{"compound": "zinc blende AlAs", "system": "(Be(Al)–Vac(As)) defect complex, defect charge -1, Cs point symmetry", "method": "PBEsol at r2SCAN's lattice", "average Be–As bond length (3 bonds of the defect Be, 64-site supercell, single k-point) [Å]": 2.215}